Calculated properties

Formula  Space group  Case  Theory  Remark  Result
RbKMn2Cl6  Cmmm, #65  -  r²SCAN  -  net spin moment 1.00 μ_B/atom
Ti3C2O  C2/m  Sn substituting for Ti (site 1 of 2), 1 in 18  HSE  -  density of states N(E) averaged over approximately E_F ± 0.4 eV 0.246 states/eV per atom
MgSn2  R32, #155  neutral Va_Sn center (next to 4 Mg and 8 Sn), 24 atoms per supercell  DFT-LDA  -  density of states N(E) averaged over approximately E_F ± 0.4 eV 0.481 states/eV per atom
ZrV7C4S4  Cmc2_1, #36  widely separated impurity pair  GGA-PBEsol  -  density of states N(E) averaged over approximately E_F ± 0.4 eV 0.658 states/eV per atom; pair interaction energy (negative = attractive) -0.029 eV
SrFeN2  -  (110) film, about 9 Å thick, orientation given in the ordered crystal's axes, with arsenic in place of the outermost nitrogen  r²SCAN  -  vacuum work function 3.06 eV
CaMgIn  I4/mmm, #139  neutral Va_In center, 30 atoms per supercell  HSE  -  density of states N(E) averaged over approximately E_F ± 0.4 eV 0.507 states/eV per atom
BaPd2AsSb  Fmmm, #69  -  r²SCAN  -  density of states N(E) averaged over approximately E_F ± 0.4 eV 0.396 states/eV per atom
Nb7AlB6  P-1, #2  two dopants in close proximity  GGA-PBEsol  -  density of states N(E) averaged over approximately E_F ± 0.4 eV 0.267 states/eV per atom; pair interaction energy (negative = attractive) -0.149 eV
Ca4BiSb3O14  C2/m, #12  -  SevenNet-0 (machine-learned potential)  -  volume 13.6 Å³ per atom
Hf2Ti3CN4  I4mm, #107  -  rMS-RPBEl  -  density of states N(E) averaged over approximately E_F ± 0.2 eV 0.368 states/eV per atom
GeO  -  Al substituting for Ge in a sheet, 25% Al  DFT-LDA  doubtful  electron affinity 3.75 eV
FeRh2Pt9  P4/mmm, #123  Ru_Fe center, 1 out of 4  GGA-PBEsol  doubtful  substitution energy 0.99 eV